DFT results

* fluorinated monoclinic HfO2(001), with 7.6 bridging F per nm², then modified (added HF: 0.9 per nm²), recoil ejection of H from the surface, kick along the outward normal to the H atom, which has 1 H-O bond to the surface and lies 0.04 Å below the highest atom, 1.06 nm² cell at 0 K: HSE06 on r²SCAN geometries (remark: not checked against measurements) frozen-atom removal energy (to take neutral H far away with every atom frozen) 5.50 eV
* H-terminated Si(100)-(2×1) (one H per dimer atom) after addition of 2.5 HF per nm², recoil ejection of H from the surface, kick along the outward normal to the H atom, which has 1 H-Si bond to the surface and lies 0.31 Å below the highest atom, 1.18 nm² cell at 0 K: RPBE on r²SCAN geometries (remark: the same calculation in r2SCAN missed its lab check on differences between elements' cohesive energies) frozen-atom removal energy (to take neutral H far away with every atom frozen) 3.34 eV